When V$_2$TiMoS$_8$ in Pmm2 is calculated with HSE06+D3(BJ), the magnetic moment is 0.15 μB per atom.